DFT results

Within Quantum ESPRESSO (PBE, equivalent core), a dimerized surface made up of HO–Si(O)(O)–NH–Si–H units is found to have a O 1s shift of 0.99 eV, a Si 2p shift of the left atom of 3.90 eV and a Si 2p shift of the right atom of 1.07 eV.